Computed values

r²SCAN+rVV10 run on ZrCaB2O6 (space group #12) finished: magnetic moment = 0.0 μB/atom
r²SCAN run on ZrMg2Li (space group #123) (remark: the magnetic order is undecided) finished: magnetic moment = 0.0 μB/atom
r²SCAN run on GaNb3B4 (space group #166) finished: magnetic moment = 0.0 μB/atom
r²SCAN+rVV10 run on ScTeBr (space group #59) finished: magnetic moment = 0.0 μB/atom
r²SCAN run on BeCuSr2Si2 (space group #187) finished: magnetic moment = 0.0 μB/atom
r²SCAN+rVV10 run on BaCs4I6 (space group #139) finished: magnetic moment = 0.0 μB/atom
r²SCAN+rVV10 run on ZnSrAsF (space group #129) finished: magnetic moment = 0.0 μB/atom
r²SCAN+rVV10 run on HfIn2Br6 (space group #147) finished: magnetic moment = 0.0 μB/atom